Simulation summary

[HSE] O vacancy with added F near the amorphous SiO2/amorphous InGaZnO4 interface (model 2), 0.5 Å into the amorphous InGaZnO4 from interface 1 (remark: one site in one model; includes a wider rearrangement of the stack; a lower structure may be missing; not checked against measurements): E_b(F) at E_F = E_V of a-InGaZnO4 (vs. free F atom, E_b > 0 means bound) = 3.12 eV, energy gain on capture of a free F atom (positive if bound), Fermi level at the centre of the a-InGaZnO4 gap = 4.43 eV, F binding energy with E_F at the conduction band edge of a-InGaZnO4 (free-atom reference, positive = bound) = 5.74 eV
[r²SCAN] extra F atom at the dangling bond of a C atom bound to three Si atoms near the interface of SiO2 on the (0001) and (000-1) faces of 4H-SiC, 0.9 Å into the 4H-SiC from interface 2, the C face, (000-1), of 4H-SiC against SiO2 (remark: one site in one model; the site was built around H, so may be tight; a lower structure may be missing; not checked against measurements): energy required to remove the F atom to a free neutral atom at fixed defect charge 0 = 3.66 eV, binding energy with respect to free atomic fluorine (positive when bound) for E_F at the valence band edge of 4H-SiC = 3.66 eV, fluorine binding energy referenced to the isolated atom (Fermi energy at the center of the 4H-SiC bandgap, positive if favorable) = 3.66 eV, E_bind(F) (isolated-atom reference, exothermic positive, E_F = E_CBM of 4H-SiC) = 2.53 eV
[r²SCAN] a Si dangling bond (backed by two O and one Si) with added F near the interface of SiO2 on Si(111), 1.4 Å into the amorphous SiO2 from interface 1 (remark: one site in one model; the site was built around H, so may be tight; a lower structure may be missing; not checked against measurements): energy required to remove the F atom to a free neutral atom at fixed defect charge 0 = 6.76 eV, binding energy relative to an isolated F atom with the Fermi level at the Si valence band maximum (positive = bound) = 6.43 eV, binding energy relative to an isolated F atom with the Fermi level at Si midgap (positive = bound) = 6.76 eV, F binding energy with respect to the isolated atom, Fermi energy at the conduction-band edge of Si (positive if binding is favourable) = 6.76 eV
[HISS] defect complex of an oxygen vacancy and an added fluorine atom near the a-Al2O3/a-InGaZnO4 heterointerface, 1.2 Å into the amorphous Al2O3 from interface 1 (remark: one site in one model; includes a wider rearrangement of the stack; a lower structure may be missing; not checked against measurements): E_b(F) at E_F = E_V of a-InGaZnO4 (vs. free F atom, E_b > 0 means bound) = 1.52 eV, energy gain on capture of a free F atom (positive if bound), Fermi level at the centre of the a-InGaZnO4 gap = 3.30 eV, F binding energy with E_F at the conduction band edge of a-InGaZnO4 (free-atom reference, positive = bound) = 5.07 eV